DFT results

Calculations on a (100)-oriented orthorhombic RuAsP surface (#31) (4.4 Å thick film) with LDA yield an electron work function of 4.87 eV.
With GGA-PBE, we obtain for a Si-for-N substitution (next to 4 Ga) in trigonal Ga$_2$AlN$_2$As (#156) (1 out of 8) (remark: doubtful: it includes the strain energy of another functional's geometry) a substitutional energy of 1.42 eV.
Calculations on a (11$\bar{2}$0)-oriented rhombohedral AlTaCSi surface (#160) (9.1 Å thick film) with GGA-PBEsol yield a γ$_{surf}$ of 2.14 J/m^2.
With r²SCAN, we obtain for the (100) surface of NbNiAl2 (I-4m2) (5.7 Å film) (remark: doubtful: it includes the strain energy of another functional's geometry) a γ$_{surf}$ of 2.03 J/m^2.
With HSE, we obtain for monoclinic Cd$_2$GeSiO$_6$ (#14) a calculated E$_{gap}$ of 3.68 eV.
With LDA, we obtain for the neutral S vacancy in B1 lead sulfide (supercell of 54 atoms) a calculated energy of the lowest unoccupied state relative to the highest occupied state of 0.000 eV.
Calculations on an atomically thin sheet of CdI2-type iron(II) bromide (#164) (1-layer slab) with r2SCAN+rVV10 yield a ⟨d$_{NN}$⟩ of 2.605 Å, a vertical distance between the top and bottom atoms of 2.982 Å and a lattice parameter along the a axis of 3.701 Å.
With GGA-PBEsol, we obtain for a Zn-for-In substitution in tetragonal In$_2$AlP$_3$ (#119) (1 out of 10) a lattice parameter along the a axis of 4.029 Å, a lattice constant c of 17.14 Å, a mean dopant-site bond length (CN = 4) of 2.362 Å and a relative change in volume per atom of -1.753 %.
With PW91, we obtain for a (11$\bar{2}$0)-oriented trigonal Si$_2$GeSn surface (#156) (4.1 Å slab, dangling bonds saturated with H) an electron affinity (EA) of 2.95 eV.
Calculations on a (110)-oriented chalcopyrite InGaP$_2$ surface (#122) (6.0 Å thick film) with GGA-PBEsol yield a ⟨d$_{NN}$⟩ of 2.379 Å, a film thickness (nucleus to nucleus) of 4.628 Å and a shortest interatomic contact of 2.309 Å.
Calculations on a Zn-for-Li substitution in rhombohedral lithium hydride (#166) (-2.4% (111) epitaxial strain, dopant fraction 1/16) with GGA-PBEsol yield a substitutional energy of 2.58 eV.
With GGA-PBEsol, we obtain for an atomically thin sheet of WMoSe$_4$ (remark: doubtful: the gap is so narrow that the bands may be crossed or inverted) a calculated E$_{gap}$ of 0.02 eV.
Calculations on a (11$\bar{2}$0)-oriented wurtzite indium nitride surface (3.6 Å thick film) with GGA-PBE yield an electron affinity (EA) of 4.38 eV. As measured, InN (P63mc) has an electron affinity of 5.8 eV (approximate value).
With GGA-PBE, we obtain for DyFe2Ge2 (I4/mmm) an electronic DOS in a window of about ±0.2 eV centered on the Fermi energy of 1.762 states/eV per atom, a DOS spin polarization near E$_F$ of -74.18 % and a maximum spin magnetic moment on a single atom of 4.583 μB.
With GGA-PBEsol, we obtain for orthorhombic Ga$_5$NP$_3$As (#44) a heat of formation of -0.29 eV atom⁻¹.
With GGA-PBEsol, we obtain for a Sb-for-Te substitution (site 1 of 3) in monoclinic PtSeTe (#8) (1 out of 9) an electronic DOS in a window of about ±0.4 eV centered on the Fermi energy of 0.343 states/eV per atom.